Calculated properties

1. nickel monosilicide (Pnma, #62), randomly distributed substitutional Ga on Si sites, Si-site fraction 6%, overall site fraction 3.1/100: DFT-PBEsol d_min(Ga–Ga) 2.71 Å, closest Ga···Si contact 2.65 Å, closest Ga···Ni contact 2.32 Å, d_min(Si–Si) 2.60 Å, closest Si···Ni contact 2.23 Å, d_min(Ni–Ni) 2.57 Å
2. bare RuAl(110), Pt atom (bonded to 4 C, and to 2 Ru and Al of the surface) of intact adsorbed Pt(MeCp)Me3, coverage 1.00 per nm²: r²SCAN ΔSCF on r²SCAN+rVV10 geometries (remark: not checked against measurements; partly dissociated, with a bond stretched by over 18%; at best metastable, as a reacted form is lower; less sure for a transition metal in a compound) core-level Pt 4f7/2 binding-energy shift (relative to Pt bonded to 8 C in gaseous Pt(MeCp)Me3, after adding the adsorbate-free surface's work function) -1.83 eV, initial-state part of the Pt 4f7/2 shift (relative to Pt bonded to 8 C in gaseous Pt(MeCp)Me3, after adding the adsorbate-free surface's work function) 1.04 eV, final-state (screening) part of the Pt 4f7/2 shift (relative to Pt bonded to 8 C in gaseous Pt(MeCp)Me3, after adding the adsorbate-free surface's work function) -2.87 eV
3. amorphous In-Ga oxide (In:Ga = 1:5), Ga atom (bonded to 4 O; 3.84 Å from the defect) at an O vacancy (charge 0; the missing O was bonded to 2 In and 2 Ga; nearest metals Ga at 1.0 Å, Ga at 2.2 Å, In at 2.2 Å, In at 2.8 Å and Ga at 3.2 Å): DFT-r2SCAN (remark: not checked against measurements; a learned potential made the glass; with the core hole its sign may differ) initial-state Ga 1s binding energy relative to the average for gallium in the defect-free film 0.48 eV, defect-induced initial-state shift in the Ga 1s binding energy of the same atom 0.13 eV
4. non-crystalline In–Ga–Zn oxide with [In]:[Ga]:[Zn] = 2:3:1, O atom (bonded to 2 In and 1 Ga; 3.50 Å from the defect) at interstitial H (charge +1; as a hydroxyl; nearest metals Ga at 2.4 Å, Ga at 2.5 Å, Ga at 3.2 Å, Ga at 3.2 Å and In at 3.5 Å): DFT-r2SCAN (remark: not checked against measurements; a learned potential made the glass; includes a lasting rearrangement of the glass; without the cell's charged background, about 0.2 eV higher per unit of positive charge; with the core hole its sign may differ) initial-state O 1s binding energy relative to the average for oxygen in the defect-free film 0.48 eV, defect-induced initial-state shift in the O 1s binding energy of the same atom 0.13 eV
5. bare Ir(111), ordered monolayer of the thiol C2H6S (R-SH → RS* + ½ H2, R = ethyl), 5.24 molecules per nm², 1 per cell: BEEF-vdW on rev-vdW-DF2 geometries (remark: this kind of calculation missed its lab check; such changes were mostly too negative) ΔΦ -2.07 eV
6. non-crystalline In–Ga–Zn oxide with [In]:[Ga]:[Zn] = 1:1:4, O atom (neighbours Ga at 1.83 Å (which has 4 O), Zn at 1.92 Å (4 O), In at 2.09 Å (6 O)), quenched sample no. 6, free of defects: r²SCAN ΔSCF (remark: not checked against measurements; a learned potential made the glass) oxygen 1s core-level binding energy minus its mean value in the film without defects 0.40 eV
7. adsorbed SiCl(CH3)3 on the bare (100) facet of NiO, molecular adsorbate, areal density 0.73 nm⁻²: r²SCAN+rVV10 (remark: not checked against measurements; no Hubbard U) adsorbate binding energy Eb (more negative = stronger binding) -0.79 eV
8. wet-etch step in which aqueous H2O2 breaks the Nb-O bond of the Nb2O5 cluster model NbO(OH)2-ONbO(OH)2 while keeping its own O-O bond, 3 additional explicit H₂O, etchant at 1 mol L⁻¹, path starting with binding of the new group at the metal center: ωB97M-V/SMD//B3LYP-D4 (remark: this method missed its lab check; includes the metal's uptake of water; the metal may hold too few waters; forms with a further bridge, which can be much lower, were left out) free energy of the pre-reaction complex with respect to the isolated reactants at 25 °C -22.1 kJ mol⁻¹, Gibbs free energy change at 25 °C from the separated reactants to the second intermediate, with the bond intact and a new non-water ligand on the metal center -25.1 kJ mol⁻¹, ΔG(separated reactants → H-transfer TS3) at 25 °C -21.2 kJ mol⁻¹
9. wurtzite gallium(III) nitride (P6_3mc, #186), Si-Sc pair (SiGa–ScGa), charge +1, C1 symmetry, local vibrational mode: the 4th highest of 7, mainly a stretch of N-Si: DFT-r2SCAN (remark: may lie within the host's longitudinal optical band) mode frequency (harmonic) 762 1/cm, harmonic frequency with the defect's ²⁸Si replaced by ³⁰Si 757 1/cm, harmonic wavenumber after ¹⁴N → ¹⁵N isotope substitution at an N site 1.79 Å from the defect Si atom 750 1/cm
10. InAlP2 (P-4m2), Sn on In's site: r²SCAN with HSE06 band edges (remark: a further charge may be stable; this method missed its lab check) maximum stable charge state 1 e, lowest stable defect charge state 0.00 e
11. conversion of the ring species cyclo[C(CHCH3)CHCHCHCH]* to cyclo[C(CCH3)CHCHCHCH]* with release of H* onto Co/Si-terminated CoSi2(110): RPBE//rev-vdW-DF2 activation energy (Ea) relative to the adsorbed reactant state 1.15 eV, saddle-point energy with respect to the gaseous reactant 0.61 eV
12. gaseous WO(NH2), name: amidooxotungsten: G0W0@ωB97X-D3(BJ)//ωB97X-D3(BJ) (remark: not checked against measurements) ionisation energy of occupied level 1, counted from the highest, degenerate levels grouped 8.2 eV, ionisation energy of occupied level 2, counted from the highest, degenerate levels grouped 8.3 eV, ionisation energy of occupied level 3, counted from the highest, degenerate levels grouped 8.9 eV, ionisation energy of occupied level 4, counted from the highest, degenerate levels grouped 10.7 eV, ionisation energy of occupied level 5, counted from the highest, degenerate levels grouped 11.0 eV, ionisation energy of occupied level 6, counted from the highest, degenerate levels grouped 11.7 eV
13. zircon (ZrSiO4), Pd interstitial defect (Pd_i), minimum-energy geometry along the jump path: DFT-r2SCAN (remark: a rival form or path lies close; not checked against measurements) minimum principal component of the elastic dipole tensor for q = 0 (positive = expansive) 12.0 eV, middle principal value of the elastic dipole tensor Pij at q = 0 (positive = expands the crystal) 15.1 eV, largest eigenvalue of the defect force-dipole tensor at charge 0 (positive when the defect expands the lattice) 17.7 eV
14. β-gallia, Ti atom occupying a Ga lattice site (TiGa), charge 0, spin 1/2, on the Ga site with 6 O at a mean 2.00 Å, about Cs symmetry, nucleus: Ga with 6 O at 1.93 to 2.07 Å, 3.07 Å from the atom with the most spin, mean of 2 alike: PBEsol on HSE06 geometries Voronoi atomic spin population ρ 0.015 electrons
15. clean β-Si3N4(0001) slab, Si atom (bonded to 3 H and N; one of 3 alike) of intact adsorbed trisilylamine, at a coverage of 0.67/nm²: r²SCAN on r²SCAN+rVV10 geometries (remark: the surface is metastable, as it has a lower form; at best metastable, as a reacted form is lower) Bader effective charge of silicon in the ground state 2.74 e, Bader charge on Si in the core-hole state, including the charge of the hole 2.07 e, adsorbate Bader electron gain in the core-hole state (overstates charge transfer) 0.35
16. single Au adatom on monolayer h-BN under 1.5% of biaxial tension: DFT-PBEsol (remark: the same calculation in r2SCAN+rVV10 missed its lab check on metal adatoms) adsorption energy relative to the free atom (negative = bound) -0.444 eV